Relaxed structures from a DFT study of these cases:
- solid CuTi2(OiPr)9Cl; molecular crystal
- gaseous CuTi2(OiPr)9Cl

They can include metastable forms, forms that only their symmetry keeps from distorting, and reference structures, such as a clean host or a free molecule. Many lattices were held, and may come from another functional.

The crystal (CuTi2C27H63O9Cl, net moment 2 μB), relaxed in rev-vdW-DF2 with the lattice free:
{"group": "P-1", "cell": {"a": 9.717, "b": 10.07, "c": 21.488, "alpha": 82.21, "beta": 82.67, "gamma": 61.29}, "sites": [["C", "2i", 0.0125, 0.6543, 0.1193], ["C", "2i", 0.0155, 0.513, 0.721], ["C", "2i", 0.0269, 0.3579, 0.7174], ["C", "2i", 0.0286, 0.3681, 0.9433], ["C", "2i", 0.0404, 0.7921, 0.1135], ["C", "2i", 0.0805, 0.7093, 0.853], ["C", "2i", 0.0923, 0.5598, 0.662], ["C", "2i", 0.0941, 0.2239, 0.1261], ["C", "2i", 0.1446, 0.0622, 0.4367], ["C", "2i", 0.15, 0.6607, 0.4318], ["C", "2i", 0.163, 0.0634, 0.106], ["C", "2i", 0.2462, 0.0215, 0.6046], ["C", "2i", 0.2533, 0.3949, 0.4868], ["C", "2i", 0.2707, 0.4937, 0.429], ["C", "2i", 0.3006, 0.9328, 0.7919], ["C", "2i", 0.302, 0.0424, 0.4047], ["C", "2i", 0.3043, 0.8567, 0.6311], ["C", "2i", 0.3084, 0.7575, 0.5823], ["C", "2i", 0.3864, 0.6866, 0.9699], ["C", "2i", 0.3913, 0.5636, 0.2319], ["C", "2i", 0.411, 0.8797, 0.388], ["C", "2i", 0.4332, 0.9714, 0.7686], ["C", "2i", 0.4465, 0.5956, 0.1645], ["C", "2i", 0.4484, 0.0726, 0.8111], ["C", "2i", 0.4512, 0.193, 0.0094], ["C", "2i", 0.4565, 0.312, 0.0445], ["C", "2i", 0.4972, 0.4463, 0.7218], ["Cl", "2i", 0.1155, 0.9749, 0.2773], ["Cu", "2i", 0.1791, 0.159, 0.2685], ["H", "2i", 0.0228, 0.6435, 0.3255], ["H", "2i", 0.0299, 0.6736, 0.4368], ["H", "2i", 0.0306, 0.5706, 0.6205], ["H", "2i", 0.0365, 0.6715, 0.2418], ["H", "2i", 0.0558, 0.4632, 0.9388], ["H", "2i", 0.0673, 0.1039, 0.8997], ["H", "2i", 0.0705, 0.6093, 0.0209], ["H", "2i", 0.0709, 0.1798, 0.4494], ["H", "2i", 0.0736, 0.8068, 0.1581], ["H", "2i", 0.0755, 0.5084, 0.7625], ["H", "2i", 0.0833, 0.0367, 0.404], ["H", "2i", 0.0869, 0.3281, 0.8452], ["H", "2i", 0.0888, 0.6695, 0.6658], ["H", "2i", 0.0979, 0.7775, 0.8111], ["H", "2i", 0.1019, 0.0624, 0.0663], ["H", "2i", 0.11, 0.2982, 0.0859], ["H", "2i", 0.1269, 0.068, 0.5892], ["H", "2i", 0.1286, 0.5911, 0.8413], ["H", "2i", 0.1324, 0.2642, 0.9599], ["H", "2i", 0.1351, 0.7795, 0.0768], ["H", "2i", 0.1368, 0.4, 0.4898], ["H", "2i", 0.1473, 0.7101, 0.8906], ["H", "2i", 0.15, 0.9882, 0.1458], ["H", "2i", 0.1517, 0.2707, 0.7166], ["H", "2i", 0.1615, 0.9849, 0.4798], ["H", "2i", 0.1617, 0.7287, 0.3888], ["H", "2i", 0.1662, 0.7063, 0.4726], ["H", "2i", 0.1852, 0.0342, 0.7867], ["H", "2i", 0.1891, 0.7996, 0.5674], ["H", "2i", 0.2165, 0.4733, 0.6552], ["H", "2i", 0.224, 0.8533, 0.6721], ["H", "2i", 0.2415, 0.0916, 0.6407], ["H", "2i", 0.2649, 0.4345, 0.5303], ["H", "2i", 0.2719, 0.6562, 0.2436], ["H", "2i", 0.289, 0.0187, 0.0913], ["H", "2i", 0.2894, 0.7997, 0.9565], ["H", "2i", 0.3062, 0.8456, 0.7645], ["H", "2i", 0.3108, 0.8881, 0.8417], ["H", "2i", 0.3248, 0.0293, 0.564], ["H", "2i", 0.3395, 0.1895, 0.0213], ["H", "2i", 0.3396, 0.1825, 0.8125], ["H", "2i", 0.3439, 0.2755, 0.484], ["H", "2i", 0.3508, 0.639, 0.6022], ["H", "2i", 0.3565, 0.8484, 0.3547], ["H", "2i", 0.3593, 0.4257, 0.0306], ["H", "2i", 0.361, 0.0737, 0.4367], ["H", "2i", 0.3687, 0.6585, 0.0206], ["H", "2i", 0.3712, 0.5952, 0.1306], ["H", "2i", 0.3787, 0.5414, 0.7314], ["H", "2i", 0.3819, 0.6024, 0.9436], ["H", "2i", 0.3861, 0.7606, 0.5407], ["H", "2i", 0.3902, 0.4835, 0.4261], ["H", "2i", 0.4103, 0.0311, 0.7208], ["H", "2i", 0.4314, 0.4917, 0.8463], ["H", "2i", 0.4332, 0.7998, 0.4306], ["H", "2i", 0.4422, 0.708, 0.1589], ["H", "2i", 0.4516, 0.9203, 0.9777], ["H", "2i", 0.4523, 0.9053, 0.2067], ["H", "2i", 0.461, 0.5359, 0.3271], ["H", "2i", 0.4635, 0.2187, 0.9581], ["H", "2i", 0.4688, 0.0175, 0.8593], ["H", "2i", 0.475, 0.132, 0.6335], ["H", "2i", 0.4891, 0.3398, 0.7265], ["O", "2i", 0.1465, 0.373, 0.2687], ["O", "2i", 0.1473, 0.5221, 0.1407], ["O", "2i", 0.1805, 0.2237, 0.1753], ["O", "2i", 0.2555, 0.4396, 0.3738], ["O", "2i", 0.2729, 0.1479, 0.3498], ["O", "2i", 0.3854, 0.4219, 0.2371], ["O", "2i", 0.419, 0.1645, 0.2386], ["O", "2i", 0.4333, 0.2815, 0.1103], ["O", "2i", 0.4563, 0.7984, 0.6529], ["Ti", "2i", 0.2922, 0.3447, 0.1779], ["Ti", "2i", 0.3523, 0.2954, 0.3176]]}

A free molecule (27 C, 1 Cl, 1 Cu, 63 H, 9 O and 2 Ti atoms, net moment 1 μB), relaxed in rev-vdW-DF2:
103
pbc="F F F"
H 3.031 -0.815 -3.416
H 1.898 -0.978 -4.787
H 3.335 0.073 -4.934
H 0.483 2.521 -4.485
H 1.771 2.003 -5.604
H 0.324 0.978 -5.374
H -1.931 -3.072 -3.392
H -3.557 -2.335 -3.375
H -2.74 -2.662 -4.93
H -2.394 1.093 -4.47
H -3.822 0.157 -3.946
H -3.077 -0.163 -5.54
H 1.091 -3.873 3.266
H -0.112 -4.443 4.453
H 0.681 -2.858 4.682
H -2.809 -2.004 3.441
H -1.663 -1.742 4.788
H -2.417 -3.345 4.55
H 2.049 -0.27 4.645
H 3.395 0.685 3.964
H 3.738 -0.77 4.944
H 4.361 -1.889 1.365
H 5.094 -1.841 2.992
H 4.834 -0.325 2.087
H -3.573 2.494 -2.223
H -3.232 4.118 -2.884
H -3.139 3.831 -1.118
H 0.498 3.954 -2.255
H -0.672 4.699 -1.121
H -0.81 4.997 -2.88
H 1.319 2.51 4.087
H 0.073 2.76 5.343
H -0.137 3.485 3.721
H -2.498 0.515 3.697
H -2.428 2.292 3.505
H -2.197 1.549 5.118
H 0.742 -2.18 -2.969
H 0.014 -3.51 -2.022
H 1.689 -3.656 -2.636
H 2.066 -2.992 1.069
H 2.422 -4.162 -0.23
H 0.742 -3.947 0.342
H -2.074 -2.605 0.579
H -2.93 -2.028 -0.873
H -3.847 -2.365 0.627
H -3.606 1.44 0.449
H -4.764 0.077 0.44
H -3.74 0.389 -0.993
H 4.054 1.642 -0.885
H 2.937 0.336 -1.371
H 3.514 0.425 0.312
H 1.511 3.485 1.237
H 3.231 3.438 0.767
H 2.573 2.203 1.886
H 2.426 1.619 -3.222
H -0.989 -0.965 -4.389
H -1.213 -3.595 2.373
H 2.658 -2.199 3.195
H -1.308 2.562 -3.232
H -0.091 0.47 4.324
H 2.424 -1.822 -1.114
H -2.746 -0.481 1.777
H 1.768 2.548 -1.06
Cl -1.899 3.901 1.394
O 0.79 0.474 -2.773
O -1.696 -0.587 -2.502
O -0.336 -1.755 2.444
O 2.122 -0.619 1.999
O -1.114 2.039 -1.267
O -0.216 1.142 2.397
O 0.507 -1.388 -0.438
C 2.55 -0.275 -4.245
C 1.034 1.65 -4.866
C -2.583 -2.34 -3.888
C -2.867 0.1 -4.491
C 0.276 -3.555 3.931
C -2.005 -2.466 4.031
C 3.052 -0.335 4.2
C 4.411 -1.318 2.304
C -2.947 3.39 -2.107
C -0.556 4.244 -2.117
C 0.238 2.604 4.265
C -1.999 1.432 4.04
C 0.947 -2.956 -2.219
C 1.689 -3.424 0.133
C -2.899 -1.972 0.224
C -3.766 0.406 0.107
C 3.205 1.02 -0.556
C 2.352 2.815 0.999
C 1.738 0.911 -3.729
C -1.961 -0.947 -3.849
C -0.841 -2.882 3.136
C 3.027 -1.186 2.933
C -1.471 3.03 -2.242
C -0.497 1.355 3.79
C 1.463 -2.343 -0.921
C -2.701 -0.526 0.673
C 2.028 1.916 -0.189
O -1.387 -0.056 0.318
O 0.852 1.121 0.087
Cu -0.736 2.196 0.724
Ti -0.428 0.189 -1.454
Ti 0.394 -0.462 1.428

A free molecule (27 C, 1 Cl, 1 Cu, 63 H, 9 O and 2 Ti atoms, net moment 1 μB), relaxed in rev-vdW-DF2:
103
pbc="F F F"
H 3.158 -0.435 -3.368
H 2.083 -0.674 -4.775
H 3.405 0.525 -4.852
H 0.305 2.65 -4.428
H 1.662 2.285 -5.525
H 0.321 1.117 -5.348
H -3.322 -2.552 -3.439
H -2.466 -2.794 -4.989
H -1.64 -3.155 -3.447
H -2.431 0.971 -4.486
H -3.783 -0.083 -3.987
H -2.999 -0.324 -5.576
H -0.703 -4.264 1.853
H -0.981 -4.82 3.526
H 0.628 -4.206 3.042
H -0.862 -1.372 5.073
H 0.553 -2.459 4.941
H -1.036 -3.11 5.435
H 2.061 -0.048 4.623
H 3.484 0.776 3.926
H 3.703 -0.661 4.968
H 4.296 -1.963 1.449
H 5.008 -1.893 3.084
H 4.86 -0.404 2.111
H -3.748 2.204 -2.241
H -3.557 3.863 -2.874
H -3.465 3.56 -1.11
H -1.228 4.978 -2.805
H 0.161 4.054 -2.17
H -1.098 4.661 -1.05
H 0.966 2.812 4.085
H -0.315 2.841 5.328
H -0.64 3.501 3.697
H -2.397 0.117 3.723
H -2.675 1.866 3.465
H -2.323 1.243 5.106
H 1.027 -1.956 -3.01
H 0.365 -3.388 -2.172
H 2.073 -3.368 -2.7
H 2.137 -2.908 1.062
H 2.758 -3.921 -0.27
H 1.019 -3.945 0.136
H -1.808 -2.758 0.539
H -2.696 -2.25 -0.921
H -3.598 -2.701 0.558
H -3.741 1.111 0.441
H -4.756 -0.361 0.401
H -3.753 0.072 -1.016
H 2.939 0.606 -1.302
H 3.468 0.731 0.396
H 3.93 1.998 -0.784
H 1.196 3.608 1.288
H 2.925 3.703 0.857
H 2.344 2.412 1.955
H 2.297 1.92 -3.132
H -0.864 -0.967 -4.413
H -1.968 -2.557 3.175
H 2.53 -2.072 3.25
H -1.483 2.514 -3.211
H -0.035 0.561 4.341
H 2.581 -1.572 -1.044
H -2.709 -0.736 1.754
H 1.581 2.712 -1.008
Cl -2.301 3.673 1.422
O 0.778 0.6 -2.752
O -1.616 -0.669 -2.529
O -0.24 -1.715 2.481
O 2.153 -0.495 1.988
O -1.27 1.974 -1.253
O -0.274 1.16 2.404
O 0.605 -1.326 -0.449
C 2.644 0.077 -4.195
C 0.949 1.846 -4.811
C -2.345 -2.473 -3.943
C -2.821 -0.057 -4.522
C -0.457 -4.075 2.907
C -0.535 -2.38 4.781
C 3.063 -0.206 4.196
C 4.371 -1.358 2.364
C -3.214 3.155 -2.101
C -0.918 4.238 -2.05
C -0.116 2.709 4.253
C -2.091 1.128 4.034
C 1.256 -2.752 -2.29
C 1.91 -3.302 0.063
C -2.688 -2.208 0.177
C -3.793 0.071 0.084
C 3.13 1.305 -0.478
C 2.095 3.01 1.066
C 1.699 1.157 -3.672
C -1.839 -1.035 -3.883
C -0.873 -2.666 3.32
C 2.989 -1.101 2.962
C -1.708 2.944 -2.215
C -0.601 1.339 3.791
C 1.656 -2.176 -0.935
C -2.646 -0.757 0.649
C 1.873 2.096 -0.134
O -1.383 -0.146 0.316
O 0.759 1.205 0.107
Cu -0.925 2.138 0.74
Ti -0.43 0.193 -1.456
Ti 0.414 -0.416 1.423
